At the r2SCAN level, a Be dopant on an Al site (Be_Al) (site 3 of 3) in ordered Ga₀.₅Al₀.₅As (P3m1) (1 of 12 replaced) shows a ΔE_sub of 1.3 eV.
According to MACE-MPA-0 (machine-learned potential), O substituting for N in Hf3AlN (Cmcm) (1 in 6) has a ΔE_sub of -1.4 eV.
At the r2SCAN level, W substituting for Ti in SiTiN2 (R-3m) (1 in 7) (remark: doubtful: it includes the strain energy of another functional's geometry) shows a ΔE_sub of 3.2 eV.
At the PBE level, a Lu dopant on an Ag site (Lu_Ag) in Heusler LiAg₂In (1 of 16 replaced) (remark: doubtful) shows a ΔE_sub of 0.5 eV.
At the PBEsol level, a Sb dopant on a S site (Sb_S) (site 2 of 3) in ordered SnS₁.₅Se₀.₅ (Imm2) (1 of 12 replaced) shows a ΔE_sub of 1.6 eV.
According to PBE, a Mg dopant on a Zn site (Mg_Zn) (site 1 of 3) in ordered Cd₀.₄Zn₀.₆O (R3m) (1 of 9 replaced) has a ΔE_sub of -2.4 eV.
According to PET-OMat-S (machine-learned potential), a Pb dopant on an In site (Pb_In) in ordered In₀.₂₅Ga₀.₂₅Al₀.₅P (P4̄2m) (1 of 4 replaced) has a ΔE_sub of 1.3 eV.
According to PBEsol, a Mo dopant on a Zr site (Mo_Zr) in Ti2 Zr1 (P6̄m2) (1 of 12 replaced) has a ΔE_sub of 0.1 eV.
According to PBEsol, an O dopant on a N site (O_N) (next to 2 Hf and 4 Zr) in ordered Hf₀.₇₅Zr₀.₂₅N (P4/mmm) (1 of 16 replaced) has a ΔE_sub of -1.2 eV.
At the PET-OMat-S (machine-learned potential) level, a La dopant on a Mg site (La_Mg) in ordered Mg₀.₅Zn₀.₅O (P4/mmm) (1 of 8 replaced) shows a ΔE_sub of 1.1 eV.
According to PBE, Cl substituting for Se in Cu3SSe2 (Cmcm) (1 in 12) has a ΔE_sub of 0.2 eV.
At the MACE-MPA-0 (machine-learned potential) level, Na substituting for Ba in cubic perovskite BaRuO3 (Pm-3m) (1 in 7) shows a ΔE_sub of 3.0 eV.
According to PET-MAD-S 1.6 (machine-learned potential), a Ga dopant on a Si site (Ga_Si) (site 6 of 9) in ordered Ge₀.₂₅Si₀.₇₅ (Cm) (1 of 18 replaced) has a ΔE_sub of 0.2 eV.
At the PBE level, a Si dopant on a C site (Si_C) (site 3 of 3) in C4 Nb1 Ti3 (Pmmm) (1 of 16 replaced) (remark: doubtful: it includes the strain energy of another functional's geometry) shows a ΔE_sub of 3.3 eV.
At the revPBE level, an In dopant on a Ga site (In_Ga) (site 1 of 2) in Al2 Ga1 N3 (Pm) (1 of 4 replaced) (remark: doubtful: it includes the strain energy of another functional's geometry) shows a ΔE_sub of 1.5 eV.
According to PBEsol, an Al dopant on a Sc site (Al_Sc) in zinc blende scandium mononitride (1 of 16 replaced) has a ΔE_sub of 1.0 eV.
According to SevenNet-0 (machine-learned potential), a Zn dopant on an Al site (Zn_Al) (site 1 of 2) in ordered AlTa₀.₅Nb₀.₅O₄ (Cm) (1 of 6 replaced) has a ΔE_sub of 5.5 eV.
According to PET-OMAD-S (machine-learned potential), a Cu dopant on an Au site (Cu_Au) in A15 Nb₃Au (1 of 8 replaced) has a ΔE_sub of 1.0 eV.
According to r2SCAN+D3(BJ), a P dopant on an O site (P_O) (site 1 of 6) in ordered Ga₀.₅Al₁.₅O₃ (Cm) (1 of 18 replaced) (remark: doubtful: it includes the strain energy of another functional's geometry) has a ΔE_sub of 7.5 eV.
At the r2SCAN+D3(BJ) level, Cd substituting for Ga (site 2 of 2) in In2GaSe3 (P1) (1 in 6) shows a ΔE_sub of 0.9 eV.
According to PET-OMat-S (machine-learned potential), a Sb dopant on a W site (Sb_W) in ordered W₀.₅Mo₀.₅SSe (P6̄m2) (1 of 4 replaced) (remark: doubtful: it includes the strain energy of another functional's geometry) has a ΔE_sub of 4.7 eV.
At the r2SCAN level, an O dopant on a C site (O_C) in Ti₃C₂Si MAX phase (1 of 16 replaced) shows a ΔE_sub of -3.5 eV.
At the SevenNet-0+D3(BJ) (machine-learned potential) level, a N dopant on an O site (N_O) in O1 P4 Y4 Zn1 (P4̄3m) (1 of 4 replaced) shows a ΔE_sub of 3.9 eV.
At the MACE-MPA-0 (machine-learned potential) level, a Ga dopant on a Si site (Ga_Si) (site 1 of 2) in ordered Ge₀.₅Si₂.₅N₄ (I4̄) (1 of 10 replaced) shows a ΔE_sub of 2.2 eV.
At the MACE-MPA-0 (machine-learned potential) level, an In dopant on an Ir site (In_Ir) in Ir1 Ru1 (R3̄m) (1 of 16 replaced) shows a ΔE_sub of 1.0 eV.
At the PET-OMat-S (machine-learned potential) level, substitutional B (B_Al) (site 2 of 2) in dhcp aluminium (1 of 36 replaced) shows a ΔE_sub of 1.8 eV.
At the PET-OMat-S (machine-learned potential) level, Pt substituting for Au (next to 4 Ag and 8 Cu) in Au2Ag3Cu3 (P4mm) (1 in 8) shows a ΔE_sub of -0.2 eV.
According to PBEsol, a Si dopant on a Ge site (Si_Ge) (site 2 of 2) in germanium(IV) nitride (P31c) (1 of 12 replaced) has a ΔE_sub of -2.4 eV.
According to PBE, a Hf dopant on a Zr site (Hf_Zr) (site 2 of 2) in S1 Se3 Sn1 Zr1 (Cm) (1 of 6 replaced) (remark: doubtful: it includes the strain energy of another functional's geometry) has a ΔE_sub of 0.0 eV.
According to r2SCAN, an Al dopant on a Sn site (Al_Sn) (next to 4 Sn) in ordered Sn₀.₅Ge₀.₃Si₀.₂ (Cm) (1 of 15 replaced) has a ΔE_sub of 0.0 eV.
At the optB86b-vdW level, Ag substituting for Pd (site 1 of 2) in Pd3Li3Al2 (Pmm2) (1 in 12) (remark: doubtful: it includes the strain energy of another functional's geometry) shows a ΔE_sub of 0.8 eV.
At the LDA level, a Sn dopant on a Ti site (Sn_Ti) in cubic strontium titanium oxide (Pm3̄m) (1 of 8 replaced) shows a ΔE_sub of 5.2 eV.